crystal, space group, system, method, remark, top zone-centre optical mode [cm⁻¹], measured
Al4BN5, R3m, -, SevenNet-0 (machine-learned potential), without LO-TO splitting, 1086, -
HgF, I4/mmm, -, r²SCAN+rVV10, without LO-TO splitting, 340, -
Ti4BO, P2/m, -, GGA-PBEsol, without LO-TO splitting, 679, -
ordered AuBr0.5I0.5, P-421m, under 2 GPa, DFT-LDA, without LO-TO splitting, 240, -
M'-type YTaO4, -, -0.5% (010) biaxial strain, GGA-PBEsol, without LO-TO splitting, 806, "unstrained YTaO4 (M' (modified monoclinic), P2/c): highest zone-centre phonon = 818 cm⁻¹ (powder, Raman-active modes only, Raman spectroscopy)"
HfNbZnIn, P4mm, -, HSE03, without LO-TO splitting, 219, -
Ba2CoAuN, P4/mmm, under 3 GPa, PET-OMat-S (machine-learned potential), without LO-TO splitting, 768, -
KHBr2, C2/c, lattice fixed to that of KHI2, GGA-PBEsol, without LO-TO splitting, 1109, -
W2TiMoSe8, Pmm2, -, rVV10, without LO-TO splitting, 309, -
NbPtGa, F-43m, -, PET-OMAD-S (machine-learned potential), without LO-TO splitting, 212, -
CaMg5Se6, C2/m, at 8 GPa, GGA-PBEsol, without LO-TO splitting, 349, -
TaAlPt3, Cmcm, lattice fixed to that of TaAlRu3, GGA-PBEsol, without LO-TO splitting, 346, -